At the BEEF-vdW level, In₂VF₆ (C2/m) (collinear AFM, moments changing sign from one (110) plane to the next) shows a max. atomic spin moment ms of 1.048 μB. According to r2SCAN+D3(BJ), copper(III) fluoride (CuF₃) (C2/m) (shear strain of +4.5% between the [010] and [001] directions) has a max. atomic spin moment ms of 1.124 μB, an optical transition energy (median) of 3.580 eV, an energy difference ΔE with respect to the unstrained lattice of 0.933 meV per atom and a shearing stress of 0.548 GPa. According to PBEsol, EuNiGe3 (I4mm) has a max. atomic spin moment ms of 6.478 μB. At the PBEsol level, Cr₃GaHfSe₈ (R3m) (magnetic moments in a 120° arrangement) shows a max. atomic spin moment ms of 2.721 μB and an energy relative to the ferromagnetically initialized state of 28.05 meV per Cr atom. According to optPBE-vdW, SrCoPdO₆ (P3̄1m) (-1% uniaxial strain parallel to [0001]) has a max. atomic spin moment ms of 1.107 μB. At the LDA level, CoMnVS₄ (Cm) (all spins aligned parallel) shows a max. atomic spin moment ms of 1.005 μB. At the PBEsol level, rokühnite (H₄FeO₂Cl₂) (+3% strain along [001], no Poisson relaxation) shows a max. atomic spin moment ms of 3.544 μB and a σ (uniaxial, tension positive) of 1.352 GPa. At the HISS level, Ag₂NiGeSe₄ (I4̄) (spin-polarized, FM) shows a max. atomic spin moment ms of 1.613 μB. According to HISS, YInRu2O7 (Imma) (remark: not the ground state) has a max. atomic spin moment ms of 1.440 μB. According to PBEsol, Ca₂OsBiO₆ (R3̄) (-1% biaxial strain parallel to (0001)) has a max. atomic spin moment ms of 1.918 μB, an energy difference ΔE with respect to the unstrained lattice of -0.057 meV per atom and a half-trace of the in-plane stress tensor (compression negative) of -2.753 GPa. According to HISS, CdCrF6 (R-3) has a max. atomic spin moment ms of 1.729 μB. At the B1WC level, Li₃CeSb₂ (P3̄m1) (shear strain of +2.4% between the [112̄0] and [11̄00] directions) shows a max. atomic spin moment ms of 0.986 μB. At the r²SCAN level, CdMnSSe (Pmm2) (collinear AFM, moments changing sign from one (110) plane to the next) shows a max. atomic spin moment ms of 4.134 μB. According to SOGGA, Y3CoGaS7 (P63) (spins alternating (0001) planes) has a max. atomic spin moment ms of 1.664 μB. According to rMS-RPBEl, CsRb2MnO4 (I-42m) (at 1.5 GPa) has a max. atomic spin moment ms of 1.629 μB. At the HSE06 level, TiVCr2N4 (P2/m) (remark: doubtful) shows a max. atomic spin moment ms of 2.709 μB. At the r²SCAN level, Ba₆Ni₅O₁₅ (R32) (at 3 gigapascals) shows a max. atomic spin moment ms of 1.614 μB. According to LDA, Cr2CdC (Cm) (spins parallel) (remark: doubtful) has a max. atomic spin moment ms of 0.002 μB. At the PBEsol level, CsYMnCl₆ (P3̄1m) shows a max. atomic spin moment ms of 4.321 μB and a total energy with respect to the P312-ordered phase of 69.44 meV per atom. At the PBEsol+SOC level, Ca₃IrO₆ (Fm3̄m) shows a max. atomic spin moment ms of 0.021 μB. According to vdW-DF-cx, Ni₄Mo₃WO₁₆ (C2) has a max. atomic spin moment ms of 1.494 μB. According to BEEF-vdW, Mo₃Fe (Pm3̄n) has a max. atomic spin moment ms of 2.036 μB, an isotropic Poisson ratio (VRH) of 0.294, a speed of sound (longitudinal, polycrystalline) of 6.277 km s⁻¹, an isotropic aggregate VS of 3.393 km s⁻¹ and an elastic Debye temperature θD of 458.6 K. At the MGGAC level, BiFeO3 (P4mm) shows a max. atomic spin moment ms of 4.036 μB. Measurements on BiFeO3 (R3c) find an ordered moment of 3.8 μB (for Fe, approximate). At the LDA level, Rb4MoS4 (P-43m) shows a max. atomic spin moment ms of 1.269 μB. At the vdW-DF2 level, Cs₃CrO₈ (I4̄2m) shows a max. atomic spin moment ms of 1.113 μB. At the rSCAN level, NaBaVF₆ (P312) shows a max. atomic spin moment ms of 1.821 μB. At the r²SCAN level, VMoF₆ (R3̄) shows a max. atomic spin moment ms of 2.518 μB. According to PBEsol+SOC, PrNi₅ (P6/mmm) (+0.8% biaxial strain parallel to (0001)) (remark: doubtful) has a max. atomic spin moment ms of 1.649 μB. According to LDA, HfZrMoTiO8 (P222) (+1.6% uniaxial strain along [010]) has a max. atomic spin moment ms of 0.916 μB. According to LDA, Ta₂Co₆B (Fm3̄m) (spin-polarized, FM) (remark: doubtful: differences from other cells or methods may come from unequal k-meshes, smearings or other settings) has a max. atomic spin moment ms of 0.000 μB. At the TASK level, VSnPtS₆ (P3m1) shows a max. atomic spin moment ms of 1.639 μB. According to HSE06, Tl₂MnSnTe₄ (I4̄2m) (-2% biaxial strain parallel to (001)) has a max. atomic spin moment ms of 4.483 μB.